First-principles data

zinc tin trioxide in No. 161; DFT (r2SCAN) (remark: doubtful: it includes the strain energy of another functional's geometry); total energy with respect to the Cm structure -198.3 meV atom⁻¹